With r2SCAN, we obtain for AuSe₂ (space group No. 205) a net moment of 0.00 μB/atom.

With r²SCAN+rVV10, we obtain for HgCd2Br6 (space group C2/m) a net moment of 0.00 μB/atom.

With r2SCAN, we obtain for YNiH₄ (space group No. 63) a net moment of 0.00 μB/atom.

With r2SCAN, we obtain for BaZn3V2O8(OH)2 (space group R-3m) a net moment of 0.00 μB/atom.